{"compound": "hydroxylated (1̄11) face of monoclinic-phase HfO₂ bearing 2.3 terminal and 2.3 bridging OH groups per square nanometer", "system": "surface O atom (bonded to H and 3 Hf; donating an H bond to Cl; 1.2 Å below the adsorbate-free surface's top heavy atom) beside reacted WCl6 (split into Cl5W (on Hf and O) and Cl (on Hf)), adsorbed at a surface density of 0.76 × 10¹⁴ per cm²", "method": "PBEsol ΔSCF on r²SCAN+rVV10 geometries", "remark": "its lab check passed, but had no case like this; other products may be lower", "O 1s core-level binding energy (CLBE, from the surface's pre-adsorption vacuum level, aligned to one measured peak) [eV]": 536.93, "O 1s binding energy shift relative to the substrate peak [eV]": 1.59}
{"compound": "α-cristobalite SiO2(101) with 4.9 single silanols per nm²", "system": "O atom (in GeH3O3; bonded to H and O; accepting an H bond from O, donating an H bond to O) of the adsorbed product of the step O-GeH3* + O3 → O-GeH2(OOOH)* (earlier: Ge2H6 binds at O-H and loses GeH3 as GeH4; GeH3 = germyl), coverage 0.61 per nm²", "method": "PBEsol ΔSCF on r²SCAN+rVV10 geometries", "remark": "its lab check passed, but had no case like this; the product may have lower forms", "O 1s core-level binding energy (CLBE, from the surface's pre-adsorption vacuum level, aligned to one measured peak) [eV]": 539.44, "O 1s binding energy shift relative to the substrate peak [eV]": 1.50}